First-principles data

Compound; Case; Theory; Remark; Result
silicon monovacancy near the interface of Si4O5N2 with the (001) face of silicon; 3.3 Å into Si from interface 2, 4-fold Si-coordinated site; TASK; "one site in one model; includes a wider rearrangement of the stack; the carrier is trapped on other atoms nearby; its rebonding leaves an atom further out short of a bond; not converged with the cell's size; a broken-symmetry spin state; the same calculation in HSE06 missed its lab check"; "+1/0 trap level above the silicon valence band edge 0.08 eV; 0/-2 trap level above the silicon valence band edge 0.95 eV"
a Si vacancy near the interface of Si3N4 on Si(001); 9.3 Å into the Si from interface 1, at a site bonded to 4 Si; HISS; "one site in one model; the defect moves or rebonds away from this site; the carrier is trapped on other atoms nearby; the same calculation in HSE06 missed its lab check"; -1/-2 trap level above the silicon valence band edge 1.36 eV
regular Si-Si bond with added Cl near the SiO2/Si(001) interface (model 2); d_int = 1.9 Å (in Si, from interface #1); TASK; "one site in one model; the passivant doesn't stay bonded at the defect; the defect moves or rebonds away from this site; its rebonding leaves an atom further out short of a bond; the same calculation in HSE06 missed its lab check"; 0/-1 trap level above the silicon valence band edge 0.12 eV
an O vacancy near the interface of HfSiO4 on Si(001); 2.7 Å into the amorphous HfSiO4 from interface 1, the upper (001) face of Si against HfSiO4, at a site bonded to 2 Hf + 1 Si; HSE; "one site in one model; a metastable level; includes a wider rearrangement of the stack; this method missed its lab check"; "+1/0 trap level above the silicon valence band edge 0.41 eV; separation of the Si conduction-band bottom from the +1/0 charge-state transition level, E_CBM − ε 0.72 eV; (+1/0) charge transition level above the VBM of amorphous HfSiO4 3.24 eV; E_C − E_t (+1/0, a-HfSiO4) 2.66 eV"